With DFT-PBE, we obtain for Zr4Mn2C in Fd-3m an a of 12.41 Å.
Calculations on orthorhombic AuCoVY in Amm2, orthorhombic (at p = 2.5 GPa) with DFT-PBE yield a calculated bandgap energy of 0.0 eV.